Simulation summary

formula; case; method; remark; result
W_5 on TiN(111) whose next N layer is fully replaced by O; lowest total energy among the structures sampled, no cluster-surface reaction; PBEsol; "the same calculation in r2SCAN+rVV10 missed its lab check; an idealized termination"; "binding energy per atom against isolated adatoms (positive if bound) 0.96 eV; energy to detach one atom as an isolated adatom 1.91 eV; energy per atom relative to the bulk metal 3.14 eV; binding energy per atom against free atoms (positive if bound) 6.00 eV"
In_5 on H-terminated Si(100)-(2×1), one H per dimer atom; lowest total energy among the structures sampled, no cluster-surface reaction; rev-vdW-DF2; "the same calculation in r2SCAN+rVV10 missed its lab check; a larger cell may hold a lower, longer shape; rests on an intact structure that is metastable against reacting with the surface; a cluster reacted with the surface in this method; the flat form isn't level"; "binding energy per atom against isolated adatoms (positive if bound) 0.44 eV; energy to detach one atom as an isolated adatom 0.55 eV; binding energy per atom against free atoms (positive if bound) 1.54 eV; energy to split into adsorbed clusters of 3 and 2 atoms 0.77 eV"
Ru_2 cluster adsorbed on the α-cristobalite SiO₂(101) surface at a coverage of 4.9 single silanols/nm²; lowest total energy among the structures sampled, no cluster-surface reaction; r²SCAN+rVV10; "this method missed its lab check; may include a change of the surface itself; rests on an intact structure that is metastable against reacting with the surface"; "binding energy per atom against isolated adatoms (positive if bound) 1.28 eV; energy to detach one atom as an isolated adatom 2.55 eV"